RhAl (Pm-3m), free-standing 1.16 nm diameter [100] nanowire, 24 atoms per repeat, as Al12Rh12 | DFT (r2SCAN) | mean change in bond length on relaxing from the ideal cut -1.1 % | largest distance between nuclei across the wire 11.4 Å
one Mg atom on free-standing monolayer 1H-TaS2 with two S vacancies, one in each face and as close as they can be, where it lands | rev-vdW-DF2 | Bader charge of Mg 1.36 e | Hirshfeld moment of Mg 0.00 μB | net spin moment 0 μB | shortest Mg-S distance 2.54 Å | shortest Mg-Ta distance 2.90 Å